Computed values

DFT (r2SCAN) run on BeGa₂O₄ (R-3, no. 148), temperature: 300 finished: lattice thermal conductivity along c at 300 K by the Boltzmann equation in r2SCAN = 19.47 W/(m K), ratio of the lattice thermal conductivity to the linear expansion at 300 K in r2SCAN = 9.69 MW/m
r²SCAN+rVV10 run on ZnBe₃Se₄ (P-43m, no. 215), temperature: 300 finished: lattice thermal conductivity along c at 300 K by the Boltzmann equation in r2SCAN = 29.43 W/(m K)
DFT (r2SCAN) run on AlSiPN₄ (P2₁/m, no. 11), temperature: 300, grain: 20 finished: lattice thermal conductivity along c at 300 K by the Boltzmann equation in r2SCAN = 66.14 W/(m K)
r²SCAN+rVV10 run on ZnSb₂ (P2₁/c, no. 14), temperature: 300 finished: lattice thermal conductivity along c at 300 K by the Boltzmann equation in r2SCAN = 8.93 W/(m K)
DFT (r2SCAN) run on Rb₂Hg₃Se₂S₂ (Pbcn, no. 60), temperature: 300 finished: lattice thermal conductivity along c at 300 K by the Boltzmann equation in r2SCAN = 0.34 W/(m K)
DFT (r2SCAN) run on ScAl3O6 (R3), temperature: 300, grain: 20 finished: lattice thermal conductivity along c at 300 K by the Boltzmann equation in r2SCAN = 14.84 W/(m K)
r²SCAN+rVV10 run on Ti₂Co₂SnTe (P-4m2, no. 115), temperature: 300 finished: lattice thermal conductivity along c at 300 K by the Boltzmann equation in r2SCAN = 19.40 W/(m K)
r²SCAN+rVV10 run on ScBr₃ (R-3c, no. 167), temperature: 300 finished: lattice thermal conductivity along c at 300 K by the Boltzmann equation in r2SCAN = 3.06 W/(m K)